| compound | system | method | remark | result |
|---|---|---|---|---|
| thermal Ni2Si ALD with the precursor NiCl2 followed by the co-reactant SiH2I2 on nickel-terminated δ-phase Ni2Si(100) (lattice constants b < a < c) | doses: 10 Pa for 2 s then 100 Pa for 10 s, with 5 s purges | a mean-field microkinetic model on rev-vdW-DF2 (worse than guessing on published processes) | this model missed its lab check; growth from the precursor alone may be false; some by-products' volatility is assumed; saturation is unsure, as dense layers rebuild the surface; by-products leave only because the model's crowding weakens their binding; unlimited, CVD-like growth from an endless supply of gas, off the film's composition, with solid NiCl2 favoured; the amount may depend on the film's assumed reach; growth may be false, as a reactant would probably just condense | net Ni growth per cycle (200 °C) 32 atoms/nm²; net Si growth per cycle (200 °C) 64 atoms/nm² |
| thermally driven ALD of NiSi on nickel/silicon-terminated NiSi(111), dosing the diazadiene complex [Ni(iPr-dad)2] and then SiH3CH3 | doses: 10 Pa for 2 s then 100 Pa for 10 s, with 5 s purges, iPr-dad: 1,4-diisopropyl-1,4-diazabutadiene | a mean-field microkinetic model on r2SCAN+rVV10//rev-vdW-DF2 (worse than guessing on published processes) | this model missed its lab check; growth from the precursor alone may be false; the model has no sink for the precursor's carbon, so any that stays limits growth; no growth of NiSi, with solid Si3N4 favoured; that may be false, as this functional puts deposition too far uphill | net Ni growth per cycle (100 °C) 0.00 atoms/nm²; net Si growth per cycle (100 °C) 0.00 atoms/nm²; net Ni growth per cycle (200 °C) 0.00 atoms/nm²; net Si growth per cycle (200 °C) 0.00 atoms/nm² |